Simulation summary

formula; space group; system; theory; calculated band gap Eg [eV]
GaRhV6; Pm-3, cubic; -2.25% (110) biaxial strain, out-of-plane dimension fixed; DFT-PBEsol; 0.00
C8H10N2; P21/c, monoclinic; at a pressure of 8 GPa; GW (G0W0@PBEsol); 8.05